Calculated properties

1. Ge₃Pb₇Sn₂ in P3m1: DFT (PBEsol) calculated bandgap energy 0.00 eV
2. AlAs₂Ga₂Sb in I4̄m2: HSE06@PBE calculated bandgap energy 1.03 eV
3. ordered Ta₀.₅Nb₀.₅HfSi₂ in Pmmm: vdW-DF-cx calculated bandgap energy 0.00 eV
4. ordered Si₀.₁₂₅Ge₀.₈₇₅ in P4̄3m, -1% biaxial strain in the (110) plane: GW (G0W0@PBE) calculated bandgap energy 0.68 eV
5. AlBNP in P6̄m2: DFT-LDA (remark: doubtful: the gap is so narrow that the bands may be crossed or inverted) calculated bandgap energy 0.09 eV
6. CCr₂Fe₂ in P4/mmm, +2% uniaxial strain along [001], other dimensions held: rev-vdW-DF2 (remark: doubtful) calculated bandgap energy 0.00 eV
7. AsCd₂Cl in R3m: HSE06 hybrid DFT calculated bandgap energy 0.00 eV
8. wurtzite ZnO in P63mc, +1% uniaxial strain along [11-20]: GW (G0W0@LDA) calculated bandgap energy 2.38 eV [experiment: unstrained ZnO (wurtzite, P63mc): band gap 3.37 eV (bulk)]
9. wurtzite beryllium monoxide in P6₃mc, -3% uniaxial strain along [0001]: GW (G0W0@PBE) calculated bandgap energy 10.39 eV [experiment: unstrained BeO (P63mc): band gap 10.59 eV (ground-state structure, not zinc-blende)]
10. ordered Sn₀.₅Si₀.₅C in P4̄m2, +1.6% uniaxial strain along [100]: GW (G0W0@PBE) calculated bandgap energy 1.67 eV
11. GeSi9 in I-4: AM05 calculated bandgap energy 0.53 eV
12. ordered SrZr₀.₅Ti₀.₅O₃ in Amm2: DFT (PBEsol) calculated bandgap energy 2.76 eV